Crystal  Symmetry  Functional  Result
orthorhombic OsLiK2O6  Imm2  r2SCAN  crystal density 4.70 g/cc; energy relative to competing phases 86 meV atom⁻¹; energy of cohesion 4.28 eV/atom
RbTlO  C2/m  r²SCAN+rVV10  elastic shear modulus 14 GPa; tensile modulus 36 GPa